1L-arsenene/1L-BiClTe by r2SCAN+rVV10 with HSE06 band edges (remark: this method failed a lab check: barrier for holes) -> valence-band offset (BiClTe minus arsenene) -0.220 eV
1L-BiTeCl/1L-GaSe by r2SCAN+rVV10 with HSE06 band edges (remark: this method failed a lab check: barrier for holes) -> valence-band offset (GaSe minus BiTeCl) 0.820 eV
BiClTe on In2Se3-tet by r2SCAN+rVV10 with HSE06 band edges (remark: this method failed a lab check: barrier for holes) -> valence-band offset (In2Se3-tet minus BiClTe) 0.400 eV
1L-GeS/1L-WSi2N4 by r2SCAN+rVV10 with HSE06 band edges (remark: this method failed a lab check: barrier for holes) -> valence-band offset (WSi2N4 minus GeS) -0.272 eV
1L-BiBrTe/1L-MgAl2Se4 by r2SCAN+rVV10 with HSE06 band edges (remark: this method failed a lab check: barrier for holes) -> valence-band offset (MgAl2Se4 minus BiBrTe) 0.451 eV
1L-BiTeBr/1L-PbI2 by r2SCAN+rVV10 with HSE06 band edges (remark: this method failed a lab check: barrier for holes) -> valence-band offset (PbI2 minus BiTeBr) 0.146 eV
1L-GaSe/1L-BiITe by r2SCAN+rVV10 with HSE06 band edges (remark: this method failed a lab check: barrier for holes) -> valence-band offset (BiITe minus GaSe) 0.627 eV
Bi2Te2S on phosphorene by r2SCAN+rVV10 with HSE06 band edges (remark: this method failed a lab check: barrier for holes) -> valence-band offset (phosphorene minus Bi2Te2S) 0.226 eV
1L-MgAl2S4/1L-BiBrTe by r2SCAN+rVV10 with HSE06 band edges (remark: this method failed a lab check: barrier for holes) -> valence-band offset (BiBrTe minus MgAl2S4) 0.116 eV
1L-Bi2Te3/1L-phosphorene by r2SCAN+rVV10 with HSE06 band edges (remark: this method failed a lab check: barrier for holes) -> valence-band offset (phosphorene minus Bi2Te3) 0.196 eV